First-principles data

crystal; symmetry; system; method; remark; result
low-density a-InGaZnO4 model with ρ = 5.24 g·cm⁻³; -; O atom (bonded to 1 In, 1 Ga and 1 Zn at 1.83 to 2.13 Å), quenched, defect-free, sample ID 6; r2SCAN; "such values missed their lab check; a learned potential made the glass"; "nuclear quadrupole coupling constant C_Q of ¹⁷O 5.18 MHz; asymmetry parameter of the nuclear quadrupole interaction 0.33"
α-cristobalite SiO2(101) with 4.9 single silanols per nm²; -; "band of the Si-O stretch of OH bonded to Si (mixed with the motion of the slab's own bonds; one mode per cell) at the reacting site after the step O-H* + InMe3 → O-InMe2* + CH4, 1.6 nm² cell"; r2SCAN+rVV10; the product may have lower forms; "avg. bond length (stretching bonds) 1.628 Å; Cartesian IFC between the bonded atoms in the bond direction 26.3 eV/Å²; contribution of the assigned motion to the band 77 %"
SnO2 (tetragonal, P42/mnm) with 3.12% Mo occupancy of the Sn site (8.6×10²⁰ cm⁻³); -; neutral dopants in a periodic supercell, undoped r2SCAN lattice parameters, without SOC; r2SCAN; "not checked against measurements; one dopant per cell can't show mixed charge states; dopant states pin the Fermi level, so the carrier count is an estimate"; number of conduction-band electrons per donor 0.10
cubic Y2O3; Ia-3, #206; Ru interstitial defect; r2SCAN; -; "Bader charge on Ru for defect charge state q = +5 1.92 e; Bader charge on Ru for defect charge state q = +4 1.61 e; Bader charge on Ru for defect charge state q = +3 1.28 e; Bader charge on Ru for defect charge state q = +2 0.88 e; Bader charge on Ru for defect charge state q = +1 0.49 e; Bader charge on Ru for defect charge state q = 0 0.09 e"